Formula & Symmetry & System & Method & Remark & Result \\
\hline
diamond cubic Si & Fd$\bar{3}$m, #227 & interstitial N atom adjacent to a substitutional Sn atom, charge 0, Cs symmetry, local vibrational mode: the 3rd highest of 3, mostly of atoms other than the defect's N & RPBE at r2SCAN's lattice & - & harmonic wavenumber (64-site cell, one k-point) 534 cm-1 \\
monoclinic HfZrO$_{4}$ & Pc, #7 & interstitial H atom adjacent to substitutional Sc on the Hf site, polar orthorhombic phase, Hf and Zr in alternate (001) planes, charge -2, C1 symmetry, local vibrational mode: the highest of 3 & RPBE at r2SCAN's lattice & - & harmonic wavenumber 1534 cm-1 \\
H-terminated 4H-SiC(0001) (one H per surface Si atom) & - & loss peak (mostly the Si-H stretch of SiH bonded to three C) in the infrared difference spectrum (after less before, reacting groups only, field normal to the surface, 20 cm-1 line width) of the step Si-H* + SiMe3(NMe2) → Si-SiMe3* + HNMe2, cell area 1.0 nm² & r2SCAN+rVV10 & the product may have lower forms & harmonic wavenumber 2187 cm-1 \\
m-HfO$_{2}$ & - & substitutional Si on the Hf site adjacent to substitutional In on the Hf site, charge -1, C1 symmetry, local vibrational mode: the 2nd highest of 2, mainly a stretch of O-Si & DFT-r2SCAN & its lab check passed, but had no case like this; may lie within the host's longitudinal optical band & harmonic wavenumber 862 cm-1; harmonic wavenumber (³⁰Si in place of ²⁸Si at the defect's Si) 856 cm-1; harmonic wavenumber (¹⁸O in place of ¹⁶O at an O 1.66 Å from the defect's Si) 838 cm-1 \\